zinc-blende GaP (F-43m), O incorporated on the P sublattice next to Zn incorporated on the Ga sublattice, C3v-symmetric defect, net charge 0
functional: DFT (r2SCAN)
average distance between the defect O and its 3 neighbouring Ga atoms in a supercell of 64 lattice sites sampled at a single k-point: 2.020 Å
net integrated spin magnetization: 0 μ_B